Calculated properties

| formula | symmetry | case | theory | remark | result |
|---|---|---|---|---|---|
| tetragonal GaRe3 | I4/mmm | - | r²SCAN | - | atomic volume 14.6 Å³ per atom |
| Ba2TaSnO6 | P4/mmm | 1 + 1 superlattice | MACE-MPA-0 (machine-learned potential) | - | E_form -2.70 eV/atom |
| cubic WFe | Pm-3m | superlattice with a 1 + 1 repeat | RPBE | - | theoretical bandgap 0.00 eV |
| rhombohedral GaAlInScO6 | R3 | superlattice with a 2 + 2 repeat | GGA-PBEsol | doubtful: it includes the strain energy of another functional's geometry | E_form -2.58 eV/atom |
| trigonal CuCo | P-3m1 | - | MACE-MPA-0 (machine-learned potential) | - | E_form 0.06 eV/atom |
| trigonal HfSeS | P3m1 | superlattice with a 1 + 1 repeat | LDA | - | atomic volume 22.0 Å³ per atom |
| ZrAsBr | - | 2D slab, parallel-stacked bilayer, As on top of As | HSE06@PBE | - | theoretical minimum direct band gap 1.753 eV |
| HgZnSeTe | P3m1 | - | PET-OMat-S+D3(BJ) (machine-learned potential) | - | E_form -0.26 eV/atom |
| trigonal BiSnNi2 | P-3m1 | superlattice with a 2 + 2 repeat | GGA-PBEsol | - | atomic volume 17.7 Å³ per atom |
| Sb2Se2Te | - | 2D slab, parallel-stacked bilayer, Se on top of Se | r2SCAN+D3(BJ) | - | ionisation energy 5.48 eV |
| rhombohedral TaLiS3 | R3c | - | PBE0@PBE | - | theoretical bandgap 1.94 eV |
| HgGeSe2 | - | 2D slab, parallel-stacked bilayer, Se on top of Se | rev-vdW-DF2 | - | cell parameter a 4.137 Å; average distance from each atom to its closest neighbor 2.624 Å; thickness d from the bottommost to the topmost atom 13.22 Å; interlayer separation d (center to center) 8.374 Å |